Simulation summary

compound & symmetry & system & method & remark & result \\
\hline
trigonal Si3N4 (10-10)/cubic Cu3TaS4 (110) interface & - & - & r2SCAN+rVV10 & - & work of separation 1.59 J/m²; shortest distance across 1.98 Å; interface dipole 0.0792 eV \\
TlInO2(OH)2 & #6 & - & HSE06 with spin-orbit coupling where it matters, at 300 K & - & density-of-states mass of the electrons in HSE06 0.24 mₑ \\
rhombohedral Al2O3 (0001) with a rhombohedral Sb2Te3 (0001) overlayer & - & - & r2SCAN+rVV10 with HSE06 band edges & - & valence offset (film less substrate) 2.23 eV; conduction offset (film less substrate) -5.75 eV \\
ErIrB4 (erbium iridium boride) & #55 & - & r²SCAN & 4f moments left out & magnetic moment 0.00 μB/atom \\
cubic Au (110)/cubic TlBr (110) contact & - & - & r2SCAN+rVV10 with HSE06 band edges & this method failed a lab check: a barrier's change between two metals on one substrate & electron barrier 0.626 eV; hole barrier 1.22 eV \\
cubic DyH2 (111)/cubic SrF2 (111) contact & - & - & r2SCAN+rVV10 with HSE06 band edges & this method failed a lab check: a barrier's change between two metals on one substrate; 4f levels left out & electron barrier 1.67 eV; hole barrier 7.40 eV \\
P-3m1 SnS2(0001) on R-3m Bi2GeTe4(0001) & - & - & r2SCAN+rVV10 & - & work of separation 0.223 J/m²; shortest distance across 3.54 Å; interface dipole 0.297 eV \\
cubic Mo (100)/orthorhombic Ba2PdF6 (100) contact & - & - & r2SCAN+rVV10 with HSE06 band edges & this method failed a lab check: a barrier's change between two metals on one substrate & electron barrier 1.19 eV; hole barrier 2.83 eV \\
Fm-3m Cu(100) on Pnma YAlO3(100) & - & - & r2SCAN+rVV10 & this method failed a lab check: work of separation & work of separation 1.25 J/m² \\
CuZn2GaO4 & Pmn21 & - & GGA-PBEsol & - & density 5.80 g/cm³; energy above competing phases 104 meV/atom \\
orthorhombic beryllium silicon nitride & #33 & - & r2SCAN+rVV10 & - & magnetic moment 0.00 μB/atom \\
GaAs0.0625Sb0.9375/AlAs heterojunction grown on In0.475Al0.525As(001) & - & - & HSE06 + spin-orbit coupling & - & electron barrier from the first layer into the second -0.282 eV; hole barrier from the first layer into the second 1.28 eV; calculated first layer's gap 0.668 eV; calculated second layer's gap 1.67 eV \\
Ru(0001) on Ca-ended CaSnO3(010) (orthorhombic perovskite structure) & - & - & r2SCAN+rVV10 with HSE06 band edges & - & electron barrier 0.612 eV \\
V (110) on a HfO2 (101) (tetragonal zirconia type) substrate & - & - & r2SCAN+rVV10 with HSE06 band edges & - & electron barrier 1.99 eV \\
Zr-Ta-Re compound ZrTa3Re4 & #229 & metal: Zn & r²SCAN & - & reduction limit against Zn 0.24 V; capacity for Zn of the first step of reduction 16 mAh/g \\
Ca4Ge3Si & Pm & - & r²SCAN & - & magnetic moment 0.00 μB/atom \\
orthorhombic LaRh (010)/cubic NaCl (100) contact & - & - & r2SCAN+rVV10 with HSE06 band edges & this method failed a lab check: a barrier's change between two metals on one substrate & electron barrier 1.37 eV; hole barrier 5.31 eV \\
cubic Pt (100)/tetragonal Sr3Ti2O7 (001) interface & - & - & r2SCAN+rVV10 & this method failed a lab check: work of separation & work of separation 1.43 J/m² \\
MnTi3N4 & R-3m & - & r²SCAN & - & formation energy -1.58 eV/atom \\
trigonal TiSe2 (0001)/cubic ZnS (110) contact & - & - & r2SCAN+rVV10 with HSE06 band edges & this method failed a lab check: a barrier's change between two metals on one substrate & electron barrier 2.11 eV; hole barrier 1.29 eV \\
cubic LiCl (100)/rhombohedral RbLaO2 (10-14) interface & - & - & r2SCAN+rVV10 & - & work of separation 0.345 J/m²; shortest distance across 1.80 Å; interface dipole 0.564 eV \\
I-42d CdGeAs2(100) on Fm-3m CaS(100) & - & - & r2SCAN+rVV10 with HSE06 band edges & - & valence offset (film less substrate) 1.85 eV; conduction offset (film less substrate) -1.09 eV \\
cubic SiGe (110) with a cubic GaSb (110) overlayer & - & - & r2SCAN+rVV10 with HSE06 band edges & - & valence offset (film less substrate) -0.0372 eV; conduction offset (film less substrate) -0.431 eV \\
cubic Li2Te (111)/cubic Na2Se (111) interface & - & - & r2SCAN+rVV10 & - & work of separation 0.633 J/m²; shortest distance across 2.54 Å; interface dipole 0.716 eV \\